Task: estimate the DFT (LDA) result for CuPt-ordered GaInP₂(112̄0) (film 8.0 angstroms in thickness).
Answer: theoretical lowest direct band-gap energy E_dir 1.447 eV
In the lab, bulk Ga0.5In0.5P (CuPt-ordered, R3m) shows a band gap of 1.85 eV (298 K, ordered alloy, smallest gap observed).